DFT results

Within r²SCAN on r²SCAN+rVV10 geometries, a B atom (bonded to 3 F, and to O of the surface) of intact adsorbed BF3 on am-SiO2 with a surface OH concentration of 4.1 per nm² (areal coverage of 0.69 per square nanometer) (remark: one small patch, and a learned potential made the glass; the surface is metastable, as it has a lower form; at best metastable, as a reacted form is lower) is found to have a Bader charge on B in the ground state of 2.46 e, a Bader charge on core-ionised B, counting the hole's positive charge of 2.35 e and a gain in QTAIM electron population of the adsorbate due to the core hole (exaggerates the charge transfer) of 0.37. Within binary-encounter-Bethe (BEB) theory on Hartree-Fock orbitals with an ωB97M-V threshold, gaseous Ge(CF3) (name: (trifluoromethyl)germanium) (remark: not checked against measurements) is found to have a peak value of the total electron ionisation cross-section Q_ion of 7.45 Å² and an electron energy at the peak of the ionisation cross section of 92 eV.